Computed values

| Formula | Symmetry | Case | Theory | Result | experiment |
|---|---|---|---|---|---|
| InAlNSb | R3m | -0.75% uniaxial strain along [1-100] | DFT (PBE) | a 3.921 Å; unit-cell edge length c 19.92 Å; ρ_calc 5.180 g/cm³; average nearest-neighbor distance 2.171 Å; minimum distance from N to its nearest neighbors 1.866 Å; d_max from N to its first coordination shell 1.866 Å | - |
| WTa3Se4Te4 | P3m1 | +1% strain applied along the [0001] axis | rVV10 | a 3.570 Å; unit-cell edge length c 27.59 Å; ρ_calc 8.468 g/cm³; average nearest-neighbor distance 2.707 Å; minimum distance from Ta to its nearest neighbors 2.627 Å; d_max from Ta to its first coordination shell 2.830 Å | - |
| GaAl3N4 | P-4m2 | - | r2SCAN meta-GGA | a 3.115 Å; unit-cell edge length c 8.787 Å; ρ_calc 4.025 g/cm³; average nearest-neighbor distance 1.898 Å; minimum distance from Al to its nearest neighbors 1.888 Å; d_max from Al to its first coordination shell 1.896 Å | - |
| Sc3In2AlN6 | P3m1 | under biaxial strain of -0.75% in the (0001) plane | DFT (PBEsol) | a 3.139 Å; unit-cell edge length c 15.53 Å; ρ_calc 5.957 g/cm³; average nearest-neighbor distance 2.209 Å; minimum distance from N to its nearest neighbors 2.116 Å; d_max from N to its first coordination shell 2.312 Å | - |
| dhcp aluminum | P6_3/mmc | - | DFT (PBE) | a 2.854 Å; unit-cell edge length c 9.380 Å; ρ_calc 2.709 g/cm³; average nearest-neighbor distance 2.854 Å; minimum distance from Al to its nearest neighbors 2.854 Å; d_max from Al to its first coordination shell 2.866 Å | Al (fcc, Fm-3m): density = 2.702 g/cm³ (293 K) |
| HfSnO4 | Cmmm | -1.2% uniaxial strain along [001] | DFT (PBEsol) | a 6.806 Å; b lattice parameter 6.848 Å; unit-cell edge length c 3.156 Å; ρ_calc 8.155 g/cm³; average nearest-neighbor distance 2.066 Å; minimum distance from Sn to its nearest neighbors 2.071 Å | - |
| 8H-ZnS | P63mc | +1.2% biaxial strain in the (0001) plane | r2SCAN meta-GGA | a 3.855 Å; unit-cell edge length c 24.73 Å; ρ_calc 4.067 g/cm³; average nearest-neighbor distance 2.337 Å; minimum distance from Zn to its nearest neighbors 2.336 Å; d_max from Zn to its first coordination shell 2.351 Å | unstrained ZnS (8H, P63mc): a = 3.82, c = 24.96 Å; unstrained ZnS (phase not stated): density = 4.09 g/cm³ (Irtran 2) |
| Al4P3As | Amm2 | +1.2% uniaxial strain along [010] | r2SCAN meta-GGA | a 3.909 Å; b lattice parameter 7.911 Å; unit-cell edge length c 10.99 Å; ρ_calc 2.696 g/cm³; average nearest-neighbor distance 2.387 Å; minimum distance from P to its nearest neighbors 2.378 Å | - |